DFT results

TiWAlC (space group P63mc, #186) | r2SCAN meta-GGA | volume: 13.3 Å³ per atom
In2GaAlSb2As2 (space group Pmm2, #25), superlattice with 2/2 periodicity | r2SCAN meta-GGA | hole mass (harmonic mean over directions): 0.072 m_e
Bi2Se2Te, 2D sheet, parallel-stacked bilayer, Se on top of Bi | PBE+rVV10L | ionization potential: 5.57 eV
Fe2Ni2Co (space group P4/m, #83), superlattice with 1/1 periodicity | revTPSS (remark: doubtful: it includes the strain energy of another functional's geometry) | formation energy: -0.05 eV per atom
Mg2ZnCdHg2Te6 (space group Pmn21, #31), superlattice with 2/2 periodicity | r2SCAN meta-GGA | mean distance from Zn to its 4 nearest neighbours: 2.688 Å
molybdenum ditelluride, 2D sheet, 2L, θ = 180°, Te atop Mo | optB86b-vdW | electron affinity: 4.03 eV
PdNiGe2 (space group Pmn21, #31) | GGA-PBEsol | volume: 14.6 Å³ per atom
AlInGa2As4 (space group P-4m2, #115), superlattice with 2/2 periodicity | GGA-PBEsol | density: 5.013 g/cm³ | mean distance to the nearest neighbour: 2.483 Å | lattice constant a: 4.081 Å | lattice constant c: 23.11 Å | mean distance from In to its 4 nearest neighbours: 2.602 Å | mean distance from Al to its 4 nearest neighbours: 2.469 Å
Cd2Zn2S3Te (space group Pmm2) | PBE+D3(BJ) (remark: doubtful: it includes the strain energy of another functional's geometry) | formation energy: -0.61 eV per atom
HfZrTaNbSe8 (space group P2/m, #10), superlattice with 1/1 periodicity | rev-vdW-DF2 | volume: 23.1 Å³ per atom
Al2SbAs (space group P-4m2, #115), superlattice with 2/2 periodicity | PET-OMAD-S+D3(BJ) (machine-learned potential) | formation energy: -0.17 eV per atom
PtAu (space group P-6m2, #187) | DFT-LDA | density of states within about 0.4 eV of the Fermi level: 0.614 states/eV per atom